DFT results

r2SCAN+rVV10 run on vacuum-separated Hf0.5Zr0.5O2 (011) slab containing 8 cation planes and constructed from the non-centrosymmetric orthorhombic structure (space group Pca2_1), polar axis c, Hf and Zr in alternate planes, 1×2 cell, with 3 × (F⁻ added on the positive face and O replaced by F on the negative face) per 75 Å² cell (remark: not checked against measurements) finished: mean bond length of F bound to 1 cation (at the polarization's positive face) = 1.92 Å, mean Bader charge of F bound to 1 cation (at the polarization's positive face) = -0.71 e, avg. F bond length (F CN = 2, positive polar face) = 2.18 angstrom, mean Bader partial charge on fluorine atoms bridging 2 cations at the face toward which the polarization points = -0.78 e, avg. O bond length (O CN = 2, positive polar face) = 2.00 angstrom, mean Bader partial charge on oxygen atoms bridging 2 cations at the face toward which the polarization points = -1.27 e
r2SCAN+rVV10 run on 10-cation-layer rutile (P42/mnm) TiO2(001) slab in vacuum, 2×2 cell, with 2 × (O replaced by 2 F) on each face per 84 Å² cell (remark: not checked against measurements) finished: avg. bond length of surface F (bound to 1 cation) = 1.77 angstrom, mean Bader charge on surface fluorine atoms coordinated to 1 cation = -0.62 e, mean cation–F bond length for 2-coordinate F at the surface = 2.00 angstrom, average q_Bader of surface F bound to 2 cations = -0.73 e, mean cation–O bond length for 2-coordinate O at the surface = 1.83 angstrom, average q_Bader of surface O bound to 2 cations = -1.09 e